Compound	System	Functional	Remark	Ligand-uptake reaction energy [eV]
(111) BaF2	reaction Ba* + F* + Si(CH3)3(OCH3)(g) → Ba(OCH3)* + SiF(CH3)3(g) at a top Ba atom (originally bonded to 7 F), 1.48 nm² supercell	r²SCAN+rVV10	not checked against measurements	0.36